Computed values

At the HSE06 ΔSCF on r2SCAN geometries level, an O atom (neighbours Ga at 1.87 Å (which has 4 O), Zn at 1.90 Å (3 O), Zn at 1.97 Å (4 O), Zn at 2.15 Å (4 O); 2.75 Å from the defect) at an O vacancy (charge +2; the missing O was bonded to 4 Zn; nearest metals Zn at 2.3 Å, Zn at 2.5 Å, Zn at 2.7 Å, Zn at 2.7 Å and Ga at 3.3 Å) in amorphous Ga-Zn mixed oxide with a molar Ga-to-Zn ratio of 1:1 (remark: not checked against measurements; a learned potential made the glass; without the cell's charged background, about 0.2 eV higher per unit of positive charge) shows an O 1s BE shift vs. mean O BE of the defect-free film of 0.67 eV.
According to r2SCAN ΔSCF, an O atom (neighbours Ga at 1.76 Å (which has 3 O), Zn at 1.97 Å (4 O), Zn at 2.02 Å (5 O); 2.72 Å from the defect) at an O vacancy holding one H (charge +1; as H on metal; the missing O was bonded to 2 Ga and 1 Zn; nearest metals Ga at 1.7 Å, Zn at 2.1 Å, Ga at 2.4 Å, Zn at 3.5 Å and Zn at 3.6 Å) in amorphous 1:1:2 indium-gallium-zinc oxide (remark: not checked against measurements; a learned potential made the glass; without the cell's charged background, about 0.2 eV higher per unit of positive charge) has an O 1s BE shift vs. mean O BE of the defect-free film of 0.11 eV.
According to HSE06 ΔSCF, an O atom (bonded to 2 Al at 1.70 to 1.72 Å with an angle of 145°; 2.6 Å from the defect's centre; 1.8 Å into the amorphous Al2O3 from the interface) at an O vacancy (charge 0; 0.6 Å into the amorphous In3GaZn2O8 from the interface) in a stack of amorphous Al2O3 on amorphous In3GaZn2O8 (remark: atoms' shifts narrowly missed their lab check; one small model of the interface) has a core-level shift (CLS) of O 1s from its mean binding energy inside the pristine (defect-free) amorphous Al2O3 of -1.15 eV.
At the r2SCAN ΔSCF on HSE06 geometries level, an O atom (bonded to 1 Ga at 1.95 Å, 1 Zn at 2.09 Å and 2 Hf at 2.24 to 2.27 Å; 2.8 Å from the defect's centre; 0.3 Å into the amorphous HfO2 from the interface) at a Zn vacancy with added H (charge +2; spin moment 1 μB; 2.5 Å into the amorphous InGaZn4O7 from the interface) in a stack of amorphous HfO2 on an amorphous InGaZn4O7 substrate (remark: atoms' shifts narrowly missed their lab check; one small model of the interface; the mean of any spin-split line; includes a wider rearrangement of the stack; atoms move off their sites; the passivant doesn't stay bonded at the defect) shows a core-level shift (CLS) of O 1s from its mean binding energy inside the pristine (defect-free) amorphous HfO2 of 0.55 eV.
At the r2SCAN ΔSCF on r2SCAN+rVV10 geometries level, an O atom (bonded to H and C, and to Cu of the surface; donating an H bond to O) of intact adsorbed iPrOH on bare Cu2O (111) substrate (adsorbate coverage of 0.81 per nm²) (remark: not checked against measurements; another termination may be more stable; the surface is metastable, as it has a lower form; includes a rearrangement of the slab) shows an O 1s XPS chemical shift vs. O bonded to H and C in gaseous propan-2-ol of 0.08 eV, an initial-state part of the O 1s shift (relative to O bonded to H and C in gaseous iPrOH) of 2.50 eV and a final-state (screening) part of the O 1s shift (relative to O bonded to H and C in gaseous iPrOH) of -2.42 eV.
According to r2SCAN ΔSCF on HSE06 geometries, an O atom (bonded to 3 Al at 1.79 to 1.93 Å; 2.5 Å from the defect's centre; 4.6 Å into the amorphous Al2O3 from the interface) at an O vacancy (charge 0; 4.3 Å into the amorphous Al2O3 from the interface) in a stack of Al2O3/Si(001) (remark: atoms' shifts narrowly missed their lab check; one small model of the interface) has a defect-induced shift in the O 1s binding energy of the same atom of 0.07 eV.
At the r2SCAN ΔSCF level, a random atom in amorphous Ga-Zn oxide (Ga:Zn = 1:5) (defect-free) (remark: not checked against measurements; a learned potential made the glass) shows an O 1s core-level shift (CLS) from the mean O 1s BE of the defect-free film, maximum across 56 sites of 0.91 eV, a dispersion (1 s.d.) of oxygen 1s core-level shifts among 56 sites of 0.31 eV, a relative O 1s binding energy (O mean in the defect-free film set to zero), mean across the 3 sites with 2 Ga + 1 Zn coordination of 0.42 eV, a relative O 1s binding energy (O mean in the defect-free film set to zero), mean across the 6 sites with 1 Ga + 2 Zn coordination of -0.10 eV, a relative O 1s binding energy (O mean in the defect-free film set to zero), mean across the 22 sites with 1 Ga + 3 Zn coordination of 0.23 eV and an average O 1s chemical shift for oxygen bonded to 4 Zn (24 sites, relative to the mean oxygen binding energy in the defect-free film) of -0.01 eV.
According to PBEsol ΔSCF on HSE06+D3(BJ) geometries, an O atom (bonded to 4 Hf at 2.09 to 2.39 Å; 4.6 Å from the defect's centre; 5.1 Å into the amorphous HfO2 from the other interface) at an O vacancy (charge +2; 4.2 Å into the amorphous HfO2 from the interface) in a stack of a-HfO2 on monolayer MoS2 (remark: atoms' shifts narrowly missed their lab check; one small model of the interface) has a core-level shift (CLS) of O 1s from its mean binding energy inside the pristine (defect-free) amorphous HfO2 of 0.71 eV, a ΔE_init(O 1s) relative to the mean binding energy inside defect-free a-HfO2 of 0.80 eV and a final-state shift ΔE_FS(O 1s) vs. the mean line inside a-HfO2 without the defect of -0.09 eV.
According to HSE06 ΔSCF, an O atom (bonded to 3 Al at 1.77 to 1.79 Å; 1.7 Å from the defect's centre; 3.7 Å into the amorphous Al2O3 from the interface) at an O vacancy with added H (charge +3; 3.7 Å into the amorphous Al2O3 from the interface) in a stack of amorphous Al2O3 on an amorphous InGaZn4O7 substrate (remark: atoms' shifts narrowly missed their lab check; one small model of the interface; includes a wider rearrangement of the stack; atoms move off their sites; the passivant doesn't stay bonded at the defect; a lower structure may be missing) has a defect-induced shift in the O 1s binding energy of the same atom of 1.45 eV.
According to LAK ΔSCF on r2SCAN geometries, an O atom (neighbours Ga at 1.82 Å (which has 4 O), Ga at 1.94 Å (5 O), In at 2.05 Å (5 O)) in amorphous 1:2:1 indium-gallium-zinc oxide (defect-free quenched configuration #7) (remark: not checked against measurements; a learned potential made the glass) has an O 1s BE shift vs. mean O BE of the defect-free film of -0.14 eV.
According to HSE06 ΔSCF on r2SCAN+rVV10 geometries, an O atom (bonded to 2 O) of intact adsorbed O3 on bare Si0.5Ge0.5(100) slab with surface dimers buckled in a p(2 × 2) pattern (adsorbate coverage of 0.82 per nm²) (remark: not checked against measurements; one random arrangement of the alloy; at best metastable, as a reacted form is lower; less sure, as electrons probably drifted into a level that the hole pulls down) has a ΔBE O 1s (ref. O bonded to 2 O in gas-phase O3) of -9.46 eV.
At the r2SCAN ΔSCF level, an O atom (neighbours In at 2.12 Å (which has 5 O), In at 2.16 Å (5 O), In at 2.27 Å (5 O), In at 2.34 Å (4 O); 3.14 Å from the defect) at an O vacancy with one H 2.3 Å away (charge -1; as H on metal; the missing O was bonded to 4 In; the metals nearest to the vacant site are Ga at 1.6 Å, In at 2.2 Å, In at 2.3 Å, In at 2.6 Å and In at 3.7 Å) in amorphous In-Ga oxide (In:Ga = 3:1) (remark: not checked against measurements; a learned potential made the glass; it may ionize in a larger cell; metals trap two of the electrons, and in HSE06 such forms are almost never as stable as charge +1; without the cell's charged background, about 0.2 eV higher per unit of positive charge) shows an O 1s BE shift vs. mean O BE of the defect-free film of 0.08 eV.
According to PBEsol ΔSCF on r2SCAN geometries, the complex formed by a substitutional B impurity at the Si site and a substitutional La impurity at the Hf site in zircon-type HfSiO4 (charge 0, atom: O with 1 Si at 1.61 Å, 1 Hf at 2.16 Å and 1 La at 2.30 Å, 2.3 Å from the defect) (remark: such values missed their lab check) has an O 1s core-level shift relative to the perfect crystal of -0.40 eV.
At the HSE06 ΔSCF on r2SCAN geometries level, the complex formed by a substitutional Hf impurity at the Ge site and H at an interstitial site in α-quartz GeO2 (charge +1, atom: O with 1 H at 1.02 Å, 1 Ge at 1.83 Å and 1 Hf at 2.08 Å, 1.0 Å from the defect) (remark: such values missed their lab check) shows an O 1s core-level shift relative to the perfect crystal of 2.41 eV.
At the PBEsol ΔSCF on r2SCAN geometries level, an O atom (bonded to 3 Al at 1.73 to 1.90 Å; bonded to the added Al; 2.8 Å into the amorphous Al2O3 from the electrode's outer plane) at Al on Mo's site (1.0 Å outside the electrode's outer plane) in a stack of metal-insulator-metal stack (amorphous Al2O3, Mo(110) electrodes, O excess of 6.2 atoms/nm²) (remark: atoms' shifts narrowly missed their lab check; one small model of the interface; the stack has a lower, rebuilt form) shows a defect-induced shift in the O 1s binding energy of the same atom of 0.59 eV, an O 1s ΔBE, initial-state part (with defect minus without, same atom) of 0.23 eV and a ΔE_B^final(O 1s), screening term only, vs. the same atom without the defect of 0.36 eV.
According to PBEsol ΔSCF on HSE06 geometries, an O atom (bonded to 1 C at 1.44 Å and 1 Al at 1.74 Å with an angle of 139°; 2.5 Å from the defect's centre; 0.5 Å into the amorphous Al2O3 from the interface at the C face (000-1) of 4H-SiC) at an O vacancy (charge -2; 1.8 Å into the amorphous Al2O3 from the interface at the C face (000-1) of 4H-SiC) in a stack of Al2O3 on 4H-SiC(0001) (remark: atoms' shifts narrowly missed their lab check; one small model of the interface) has a core-level shift (CLS) of O 1s from its mean binding energy inside the pristine (defect-free) amorphous Al2O3 of -1.12 eV, a ΔE_init(O 1s) relative to the mean binding energy inside defect-free a-Al2O3 of -0.21 eV and a final-state shift ΔE_FS(O 1s) vs. the mean line inside a-Al2O3 without the defect of -0.91 eV.
According to r2SCAN ΔSCF on r2SCAN+rVV10 geometries, an O atom (in H2IO3Si; bonded to H and O; accepting an H bond from O, donating an H bond to O) of the adsorbed product of the step O-SiH2I* + O3 → O-SiHI(OOOH)* (earlier: SiH2I2 binds at O-H and loses I as HI) on hydroxylated α-cristobalite SiO2(101) (single silanols, 4.9 OH/nm²) (adsorbate coverage of 0.61 per nm²) (remark: not checked against measurements; the product may have lower forms) has an O 1s binding energy minus that of O bonded to O in gaseous O3 of -1.98 eV, an O 1s initial-state shift vs O bound to O in gaseous O3 of -0.69 eV and an O 1s binding-energy shift due to final-state effects (relative to O bonded to O in O3 gas) of -1.29 eV.
At the HSE06 ΔSCF on r2SCAN geometries level, a hydroxyl's O at interstitial H (charge -1; with two electrons trapped on metals) in amorphous In-Zn mixed oxide with a molar In-to-Zn ratio of 1:1 (remark: a learned potential made the glass; without the cell's charged background, about 0.2 eV higher per unit of positive charge; most sites may ionize in a larger cell; some sites aren't minima in HSE06; most sites include a lasting rearrangement of the glass; most sites are probably less stable than at charge +1) shows a relative O 1s binding energy (O mean in the defect-free film set to zero), mean across the 3 sites with 1 In + 2 Zn coordination of 0.98 eV and an average O 1s chemical shift for oxygen bonded to 3 Zn (4 sites, relative to the mean oxygen binding energy in the defect-free film) of 1.27 eV.
According to LAK ΔSCF on r2SCAN geometries, a random atom in amorphous 2:3:1 indium-gallium-zinc oxide (in the absence of defects) (remark: not checked against measurements; a learned potential made the glass) has an average O 1s chemical shift for oxygen bonded to 3 Ga (4 sites, relative to the mean oxygen binding energy in the defect-free film) of 0.67 eV, a relative O 1s binding energy (O mean in the defect-free film set to zero), mean across the 9 sites with 2 In + 1 Ga coordination of -0.26 eV, a relative O 1s binding energy (O mean in the defect-free film set to zero), mean across the 3 sites with 2 In + 2 Ga coordination of 0.52 eV, an O 1s BE shift vs. the defect-free film's O mean (average of the 6 sites with 2 In, 1 Ga, and 1 Zn nearest neighbors) of -0.38 eV, a relative O 1s binding energy (O mean in the defect-free film set to zero), mean across the 13 sites with 1 In + 2 Ga coordination of 0.02 eV and an O 1s BE shift vs. the defect-free film's O mean (average of the 4 sites with 1 In, 2 Ga, and 1 Zn nearest neighbors) of 0.33 eV.
At the r2SCAN ΔSCF on HSE06 geometries level, an O atom (bonded to 1 O at 1.45 Å and 2 Hf at 2.05 to 2.23 Å; bonded to the added O; 0.9 Å into the amorphous HfO2 from the interface) at interstitial O (charge 0; 1.0 Å into the amorphous HfO2 from the interface) in a stack of amorphous HfO2 on an amorphous In3GaZn2O8 substrate (remark: atoms' shifts narrowly missed their lab check; one small model of the interface) shows a defect-induced shift in the O 1s binding energy of the same atom of 2.42 eV.
According to LAK ΔSCF on r2SCAN geometries, an O atom (neighbours Ga at 1.87 Å (which has 4 O), Ga at 1.89 Å (4 O), Ga at 2.03 Å (5 O), Zn at 2.49 Å (5 O)) in amorphous Ga-Zn mixed oxide with a molar Ga-to-Zn ratio of 5:1 (defect-free quenched configuration #8) (remark: not checked against measurements; a learned potential made the glass) has an O 1s BE shift vs. mean O BE of the defect-free film of 0.02 eV.
According to r2SCAN ΔSCF, an O atom (neighbours Ga at 1.85 Å (which has 4 O), In at 2.07 Å (6 O), In at 2.14 Å (6 O)) in amorphous 3:1:1 indium-gallium-zinc oxide (defect-free quenched configuration #5) (remark: not checked against measurements; a learned potential made the glass) has an O 1s BE shift vs. mean O BE of the defect-free film of 0.32 eV.
According to r2SCAN ΔSCF on HSE06 geometries, an O atom (bonded to 2 Si at 1.59 to 1.74 Å with an angle of 128°; 2.2 Å from the defect's centre; 4.0 Å into the amorphous SiO2 from the interface) at interstitial H (charge -1; 3.5 Å into the amorphous SiO2 from the interface) in a stack of (11-20) 4H-SiC with a nitrided SiO2 dielectric (remark: atoms' shifts narrowly missed their lab check; one small model of the interface) has a core-level shift (CLS) of O 1s from its mean binding energy inside the pristine (defect-free) amorphous SiO2 of -2.31 eV.
According to HSE06 ΔSCF, an O atom (bonded to 1 Al at 1.74 Å and 1 Zr at 1.89 Å with an angle of 127°; bonded to the added Al; 0.5 Å into the orthorhombic Hf0.5Zr0.5O2 from the interface) at an O vacancy with 2 Al in place of Hf and Zr beside it (charge 0; 1.1 Å into the orthorhombic Hf0.5Zr0.5O2 from the interface) in a stack of layer of (100)-oriented o-Hf0.5Zr0.5O2 with an amorphous SiO2 underlayer (remark: atoms' shifts narrowly missed their lab check; one small model of the interface; the alloy is an ordered stand-in) has a defect-induced shift in the O 1s binding energy of the same atom of -0.28 eV.
According to LAK ΔSCF on r2SCAN geometries, an O atom (of a hydroxyl; neighbours Ga at 1.94 Å (which has 5 O), In at 2.31 Å (6 O); H at 0.968 Å; 0.97 Å from the defect) at interstitial H (charge +1; as a hydroxyl; nearest metals Ga at 2.4 Å, Ga at 2.6 Å, In at 2.8 Å, In at 3.1 Å and Zn at 3.3 Å) in amorphous InGaZnO4 of low density (5.24 g/cm³) (remark: a learned potential made the glass; includes a lasting rearrangement of the glass; without the cell's charged background, about 0.2 eV higher per unit of positive charge) has an O 1s BE shift vs. mean O BE of the defect-free film of 1.51 eV.
At the HSE06 ΔSCF on r2SCAN geometries level, Zn on Ga's site next to a vacancy of O in beta-Ga2O3 [C2/m] (charge +1, on the O site with 3 Ga at 1.84 to 1.94 Å and the Ga site with 4 O at 1.84 to 1.87 Å, atom: O with 2 Ga at 1.82 to 1.90 Å and 1 Zn at 1.84 Å, 1.8 Å from the defect) (remark: such values missed their lab check) shows a ΔE_B(O 1s) relative to the same site in the perfect lattice of -0.12 eV and an O 1s core-level shift with respect to the site-averaged pristine bulk value of 0.01 eV.
At the PBEsol ΔSCF on HSE06 geometries level, an O atom (bonded to 2 Si at 1.61 to 1.65 Å with an angle of 138°; 4.7 Å from the defect's centre; 1.0 Å into the amorphous SiO2 from the Si0.75Ge0.25/SiO2 interface at the channel's upper face) at an O vacancy with added 2 F (charge 0; 0.2 Å into the Si0.75Ge0.25 from the Si0.75Ge0.25/SiO2 interface at the channel's upper face) in a stack of HfO2/SiO2/strained-Si0.75Ge0.25(001) stack (Si in-plane lattice parameter) (remark: atoms' shifts narrowly missed their lab check; one small model of the interface; the alloy is an ordered stand-in) shows a defect-induced shift in the O 1s binding energy of the same atom of -0.22 eV, an O 1s ΔBE, initial-state part (with defect minus without, same atom) of -0.32 eV and a ΔE_B^final(O 1s), screening term only, vs. the same atom without the defect of 0.10 eV.
At the PBEsol ΔSCF on HSE06+D3(BJ) geometries level, an O atom (bonded to 2 Si at 1.62 to 1.65 Å with an angle of 119°; 2.7 Å from the defect's centre; 6.0 Å into the amorphous SiO2 from the other interface) at an O vacancy (charge 0; 7.6 Å into the amorphous SiO2 from the interface) in a stack of a-SiO2 on monolayer MoS2 (remark: atoms' shifts narrowly missed their lab check; one small model of the interface) shows a core-level shift (CLS) of O 1s from its mean binding energy inside the pristine (defect-free) amorphous SiO2 of -0.25 eV, a ΔE_init(O 1s) relative to the mean binding energy inside defect-free a-SiO2 of -0.04 eV and a final-state shift ΔE_FS(O 1s) vs. the mean line inside a-SiO2 without the defect of -0.21 eV.
According to r2SCAN ΔSCF on HSE06 geometries, an O atom (bonded to 2 Si at 1.61 to 1.68 Å with an angle of 148°; 3.4 Å from the defect's centre; 0.5 Å into the amorphous SiO2 from the interface) at a Si dangling bond (backed by two Si and one Ge) (charge -1; 0.6 Å into the Si0.75Ge0.25 from the interface) in a stack of nitrided SiO2 on Si0.75Ge0.25(110) pseudomorphic to Si (remark: atoms' shifts narrowly missed their lab check; one small model of the interface) has a defect-induced shift in the O 1s binding energy of the same atom of -0.54 eV.
At the PBEsol ΔSCF on r2SCAN+rVV10 geometries level, an O atom (bonded to C and Ti, and to Si of the surface; one of 2 alike) of intact adsorbed Ti(OiPr)4 on bare NiSi(010), in the setting Pnma, whose b is the shortest axis (coverage 0.44 per nm²) (remark: not checked against measurements; the thin slab distorts; the surface is metastable, as it has a lower form; partly dissociated, with a bond stretched by over 18%) shows a core-level O 1s binding-energy shift (relative to O bonded to C and Ti in gaseous Ti(OiPr)4, after adding the adsorbate-free surface's work function) of 0.62 eV.
According to HSE06 ΔSCF on r2SCAN geometries, the O atom (of those within 4 Å) whose 1s level changes most at an O vacancy holding one H (charge -1; with two electrons trapped on metals) in amorphous In-Zn oxide (In:Zn = 1:5) (remark: not checked against measurements; a learned potential made the glass; without the cell's charged background, about 0.2 eV higher per unit of positive charge; most sites may ionize in a larger cell; some sites include a lasting rearrangement of the glass; most sites are probably less stable than at charge +1) has a mean O 1s core-level binding-energy shift over 19 sites (relative to the O mean in the defect-free film) of -0.42 eV, an O 1s BE shift vs. the defect-free film's O mean (lowest of 19 sites) of -0.83 eV, an O 1s core-level shift (CLS) from the mean O 1s BE of the defect-free film, maximum across 19 sites of 0.22 eV, a relative O 1s binding energy (O mean in the defect-free film set to zero), mean across the 4 sites with 2 In + 2 Zn coordination of -0.56 eV, a relative O 1s binding energy (O mean in the defect-free film set to zero), mean across the 7 sites with 1 In + 3 Zn coordination of -0.37 eV and an average O 1s chemical shift for oxygen bonded to 4 Zn (6 sites, relative to the mean oxygen binding energy in the defect-free film) of -0.32 eV.
According to r2SCAN ΔSCF, an O atom (bonded to 3 Hf at 2.07 to 2.16 Å; 4.0 Å from the defect's centre; 4.4 Å into the monoclinic HfO2(010) from the electrode's outer plane) at C on O's site (1.4 Å outside the electrode's outer plane) in a stack of monoclinic HfO2(010) with tungsten(110) top and bottom electrodes (remark: atoms' shifts narrowly missed their lab check; one small model of the interface; atoms move off their sites) has a defect-induced shift in the O 1s binding energy of the same atom of -0.12 eV.